Simulation summary

| crystal | space group | system | method | result |
|---|---|---|---|---|
| trigonal Ti6N2O | P-31m | (10-10) surface, 4.5 Å film | HISS | vacuum work function 3.26 eV |
| hexagonal LaSF | P6_3/mmc | neutral F vacancy, 24-atom cell, from the pure elements | WC | defect formation energy 5.74 eV |